Calculated properties

Ba2NbO4 (barium niobium oxide) (space group I4/mmm, no. 139) / HLE17 / N(E) within ~0.2 eV of E_F 0.489 states/eV per atom
ZrInSb2 (zirconium indium antimonide) (space group Amm2, no. 38), (010) facet, thickness t = 5.9 Å / DFT-r2SCAN (remark: doubtful) / N(E) within ~0.2 eV of E_F 0.554 states/eV per atom
Pd2Sn intermetallic (space group P-62m, no. 189), (10-10) facet, thickness t = 12.8 Å / BEEF-vdW / N(E) within ~0.2 eV of E_F 0.315 states/eV per atom
HgSb2 (mercury antimonide) (space group I41/amd, no. 141), (110) facet, thickness t = 10.3 Å / HSE12s (remark: doubtful) / N(E) within ~0.2 eV of E_F 0.328 states/eV per atom
SrCa2Ga2 intermetallic (space group I4/mmm, no. 139) / DFT-HSE06 / N(E) within ~0.2 eV of E_F 0.622 states/eV per atom
Pd2AsTe(010) surface (space group P21/c, no. 14), thickness t = 9.7 Å / DFT-HSE06 / N(E) within ~0.2 eV of E_F 0.405 states/eV per atom
Zr3Ir2AuAl3 intermetallic (space group P-62m, no. 189), (10-10) facet, thickness t = 18.9 Å / BEEF-vdW / N(E) within ~0.2 eV of E_F 0.507 states/eV per atom
Mg3PdAu (space group Cmcm), (001) surface, 9.4 Å film / DFT-PBEsol / N(E) within ~0.2 eV of E_F 0.406 states/eV per atom
Ag5Se (silver selenide) (space group P-62m, no. 189), (10-10) facet, thickness t = 13.1 Å / DFT (LDA) (remark: doubtful) / N(E) within ~0.2 eV of E_F 0.316 states/eV per atom
TiCoGe2 (titanium cobalt germanide) (space group P4/nmm, no. 129), (100) facet, thickness t = 3.7 Å / DFT-r2SCAN (remark: doubtful) / N(E) within ~0.2 eV of E_F 0.603 states/eV per atom
MgGa5 intermetallic (space group C2/m, no. 12), (110) facet, thickness t = 14.7 Å / DFT-HSE06 / N(E) within ~0.2 eV of E_F 0.312 states/eV per atom
SrY4In5 intermetallic (space group P4/mmm, no. 123) / WC / N(E) within ~0.2 eV of E_F 0.599 states/eV per atom
Nb2Si (niobium silicide) (space group I4/mcm, no. 140), (100) facet, thickness t = 12.3 Å / DFT-HSE06 / N(E) within ~0.2 eV of E_F 0.615 states/eV per atom
MnAlB (manganese aluminum boride) (space group C2/m, no. 12), (010) facet, thickness t = 7.3 Å / DFT-PBEsol / N(E) within ~0.2 eV of E_F 0.574 states/eV per atom / spin polarisation near the Fermi level -23.69 % / largest local magnetic moment (spin contribution) 1.919 μ_B
α-tantalum(311) surface, thickness t = 3.5 Å / DFT-HSE06 / N(E) within ~0.2 eV of E_F 0.929 states/eV per atom
AuIn intermetallic (space group Cmcm, no. 63), (001) facet, thickness t = 10.7 Å / DFT-HSE06 / N(E) within ~0.2 eV of E_F 0.344 states/eV per atom